Computed values

[r²SCAN] lanthanum bismuth oxide (La2BiO2) (I4/mmm), Sc replacing Bi, substitution level 1/5: mean distance between the dopant and its 20 nearest neighbours = 3.876 Å, change in average atomic volume = 4.893 %
[r²SCAN] Ra2TeF2 (I4/mmm), Sb replacing Te, substitution level 1/5 (remark: doubtful: the cell's symmetry or starting geometry may have kept it from a lower structure): mean distance between the dopant and its 20 nearest neighbours = 4.133 Å
[GGA-PBEsol] yttrium bismuth oxide (Y2BiO2) (I4/mmm), W replacing Bi, substitution level 1/5: mean distance between the dopant and its 20 nearest neighbours = 3.648 Å, change in average atomic volume = 2.130 %